Simulation summary

Calculations on an O atom (bonded to 2 In and 2 Zn; 3.32 Å from the defect) at an O vacancy holding two H (charge +2; as one H on metal and a hydroxyl; the missing O was bonded to 1 In, 1 Ga and 2 Zn; nearest metals Ga at 1.8 Å, Zn at 2.1 Å, In at 2.3 Å, Zn at 2.5 Å and Zn at 3.3 Å) in amorphous InGaZnO4 generated with a cooling rate of 270 K/ps with DFT-r2SCAN (remark: such values missed their lab check; a learned potential made the glass) yield a ¹⁷O C_Q of 2.53 MHz and an EFG tensor asymmetry of 0.39.